{"compound": "Rh2SiGe", "space_group": "Pmc21", "system": "(010) facet, thickness t = 12.9 Å", "method": "DFT-PBE", "remark": "doubtful: it includes the strain energy of another functional's geometry", "surface energy [J/m2]": 2.12}
{"compound": "Ga3PSb2", "space_group": "Imm2", "system": "(010) surface, 19.0 Å film", "method": "PET-OMat-S (machine-learned potential)", "surface energy [J/m2]": 0.44}
{"compound": "MoWSi4", "space_group": "C2/m", "system": "(100) facet, thickness t = 11.8 Å", "method": "DFT-PBE", "surface energy [J/m2]": 2.40}
{"compound": "Ni3Fe2Mn", "space_group": "Pmmm", "system": "(110) facet, thickness t = 4.0 Å", "method": "MEAM (force field)", "surface energy [J/m2]": 1.82}
{"compound": "ZrHf5N6", "space_group": "P-62m", "system": "(10-10) facet, thickness t = 9.5 Å", "method": "PET-MAD-S 1.6 (machine-learned potential)", "surface energy [J/m2]": 2.79}
{"compound": "CdMg5O6", "space_group": "C2/m", "system": "(100) facet, thickness t = 13.9 Å", "method": "MACE-MPA-0+D3(BJ) (machine-learned potential)", "surface energy [J/m2]": 2.57}
{"compound": "γ-CuTi", "system": "(001) facet, thickness t = 11.7 Å", "method": "EAM (force field)", "surface energy [J/m2]": 1.81}
{"compound": "Nb3Te4", "space_group": "P63/m", "system": "(0001) facet, thickness t = 5.5 Å", "method": "DFT (r2SCAN)", "remark": "doubtful: it includes the strain energy of another functional's geometry", "surface energy [J/m2]": 0.69}
{"compound": "6H-zinc sulfide", "system": "(10-10) facet, thickness t = 4.4 Å", "method": "DFT-PBE", "surface energy [J/m2]": 0.73}
{"compound": "monoclinic HfO2", "space_group": "P21/c", "system": "(010) surface, 10.3 Å film", "method": "DFT (r2SCAN)", "surface energy [J/m2]": 2.90}
{"compound": "MoWTa", "space_group": "Fmm2", "system": "(010) facet, thickness t = 11.5 Å", "method": "PET-OMAD-S (machine-learned potential)", "surface energy [J/m2]": 3.03}
{"compound": "L12 AuCu3", "space_group": "Pm-3m", "system": "(111) surface, 8.6 Å film", "method": "DFT-PBE", "remark": "doubtful: it includes the strain energy of another functional's geometry", "surface energy [J/m2]": 1.03}